## amorphous InGaO_x (In/Ga = 1/5), O atom (bonded to 2 Ga; 3.86 Å from the defect) at interstitial H (charge +1; as a hydroxyl; nearest metals Ga at 2.5 Å, Ga at 2.6 Å, In at 2.7 Å, Ga at 3.2 Å and Ga at 3.4 Å)
LAK on r2SCAN geometries results
remark: such values missed their lab check; a learned potential made the glass; includes a lasting rearrangement of the glass
quadrupole coupling C_Q of ¹⁷O: -7.03 MHz